First-principles data

trigonal HfPtSe2Te2 in P3m1 was studied in rVV10, where its density of states within about 0.2 eV of the Fermi level equals 0.178 states/eV per atom.
Within r²SCAN, TaC in F-43m (at 3 GPa) is found to have a density of states within about 0.2 eV of the Fermi level of 0.315 states/eV per atom and a mean Fermi velocity of 7.676 10⁵ m/s.
NbBSi2 in R3m (-1.5% biaxial strain in the (0001) plane) was studied in WC, where its density of states within about 0.2 eV of the Fermi level equals 0.385 states/eV per atom and its mean Fermi velocity equals 5.549 10⁵ m/s.
monoclinic NbW2SiGe5 in Cm was studied in r2SCAN+SOC, where its density of states within about 0.2 eV of the Fermi level equals 0.291 states/eV per atom.
Within GGA-PBEsol, tetragonal tantalum vanadium sulfide (TaVS5) in I4mm (at 6 gigapascals) is found to have a density of states within about 0.2 eV of the Fermi level of 0.501 states/eV per atom.
A free-standing 2D crystal of CuC2N2S2 was studied in AM05, where its density of states within about 0.2 eV of the Fermi level equals 0.266 states/eV per atom.
Within GGA-PBEsol, a sheet of TaTe2 (remark: doubtful) is found to have a density of states within about 0.2 eV of the Fermi level of 0.655 states/eV per atom.
Within WC, monoclinic iridium platinum nickel silicide (Ir2PtNiSi4) in Pm is found to have a density of states within about 0.2 eV of the Fermi level of 0.181 states/eV per atom.
Within TPSS, monoclinic ordered Hf0.5Zr0.25Ti0.25Si in Pm is found to have a density of states within about 0.2 eV of the Fermi level of 0.259 states/eV per atom.
B1 zirconium nitride was studied in GGA-PBE, where its density of states within about 0.2 eV of the Fermi level equals 0.342 states/eV per atom and its mean Fermi velocity equals 9.955 10⁵ m/s.
Within r²SCAN, rhombohedral Ti4VCN4 in R3m (+1% axial strain in the [0001] direction) is found to have a density of states within about 0.2 eV of the Fermi level of 0.464 states/eV per atom.
tetragonal tungsten disilicide in I4/mmm (+2% [001] uniaxial strain, lateral dimensions fixed) was studied in GGA-PBEsol, where its density of states within about 0.2 eV of the Fermi level equals 0.103 states/eV per atom, its energy relative to the unstrained cell equals 8.645 meV/atom and its uniaxial stress, positive in tension equals 10.18 GPa.
PtSn4 in Ccce was studied in r²SCAN, where its density of states within about 0.2 eV of the Fermi level equals 0.278 states/eV per atom.
NbP in P63/mmc was studied in r²SCAN, where its density of states within about 0.2 eV of the Fermi level equals 0.498 states/eV per atom, its mean Fermi velocity equals 4.464 10⁵ m/s and its energy relative to the I41md structure equals 417.6 meV/atom.
Within GGA-PBEsol, tetragonal ordered Nb0.5Ta0.5W in P4/mmm is found to have a density of states within about 0.2 eV of the Fermi level of 0.648 states/eV per atom, a mean Fermi velocity of 7.033 10⁵ m/s, a shear modulus (Hill average) of 84.26 GPa, a Young's modulus (Hill average) of 228.1 GPa, an elastic constant C11 of 367.8 GPa and an elastic constant C12 of 219.7 GPa.
Within GGA-PBE, Ti3Pd3GeSi2 in P-62m (-2.4% biaxial strain in the (0001) plane) is found to have a density of states within about 0.2 eV of the Fermi level of 0.583 states/eV per atom, an energy relative to the unstrained cell of 13.34 meV/atom and a mean in-plane stress, positive in tension of -6.054 GPa.